{"formula": "aqueous HF attack breaking the Si-O bond of Si(CH2OH)(OH)2-OSiH3 (cluster model of a low-k dielectric film or a silane monolayer)", "case": "1 M etchant, 3 more waters treated explicitly, associative channel", "xc": "r2SCAN-D4/SMD//B3LYP-D4", "remark": "this method missed its lab check; the change with temperature is unreliable", "log10 of the per-bond transition state theory rate in s⁻¹ at 80 °C in 1 M etchant": 5.3}
{"formula": "zircon (ZrSiO4)", "case": "nitrogen–nitrogen complex (N_{O}–N_{O}), charge -1, spin 1/2, about C1 symmetry, nucleus: Zr with 2 N at 2.04 to 2.26 Å and 6 O at 2.17 to 2.38 Å, 2.26 Å from the atom with the most spin", "xc": "HSE06", "remark": "this charge is never the stable one", "e²qQ/h (⁹¹Zr) [MHz]": -43.2, "η_EFG": 0.87, "integrated spin magnetization in the atom's Voronoi volume [electrons]": -0.023, "local s-channel spin population (PAW-sphere projection) [electrons]": -0.003, "p-projected spin magnetization within the atom's PAW sphere [electrons]": -0.001, "integrated d spin density inside the atomic PAW sphere [electrons]": -0.018}
{"formula": "GaSb (F-43m) with P on 3.12% of the Sb sites (5.5×10²⁰ cm⁻³)", "case": "periodic array of neutral dopants, at the undoped r2SCAN+rVV10 lattice, no spin-orbit coupling", "xc": "TASK on r2SCAN geometries", "remark": "not checked against measurements", "ΔE_VBM (doped minus undoped, host cores aligned) [eV]": -0.031, "remaining spectral weight at the top of the valence band [%]": 98, "P character at the top of the valence band [%]": 1.1, "shift of the conduction band minimum on doping, referenced to the host atomic cores [eV]": -0.076, "remaining spectral weight at the bottom of the conduction band [%]": 98, "P character at the bottom of the conduction band [%]": 3.1}
{"formula": "bilayer of GaSe-type Ga2SSe (Se-Ga-Ga-S from the bottom) on GaS in AbbA CbbC stacking", "case": "site letters run upward, cations lowercase and anions uppercase, layers constrained to equal in-plane lattice constants", "xc": "r2SCAN+rVV10", "remark": "not checked against measurements", "VB maximum position w.r.t. the vacuum above the slab (at 0.17 of the Γ→K segment) [eV]": -6.221, "fraction of the VBM probability density in layer 1 from the bottom [%]": 38, "fraction of the VBM probability density in layer 2 from the bottom [%]": 62, "energy of the conduction band bottom at M with the top-side vacuum level set to zero [eV]": -4.013, "fraction of the CBM state localized on layer 1 from the bottom [%]": 90, "fraction of the CBM state localized on layer 2 from the bottom [%]": 10}